{"compound": "Au2CuIn", "space_group": "I-4m2", "method": "r2SCAN+SOC", "remark": "doubtful: it includes the strain energy of another functional's geometry", "energy relative to the Pmmn structure [meV/atom]": 8.38}
{"compound": "LiTlO", "space_group": "P63mc", "method": "rVV10", "energy relative to the Pmmn structure [meV/atom]": 115.5}
{"compound": "CsNa2As", "space_group": "R-3m", "method": "PBEsol", "energy relative to the Pmmn structure [meV/atom]": 28.91}
{"compound": "RhPd3", "space_group": "C2/m", "method": "HSE12s", "remark": "doubtful: it includes the strain energy of another functional's geometry", "energy relative to the Pmmn structure [meV/atom]": 129.1}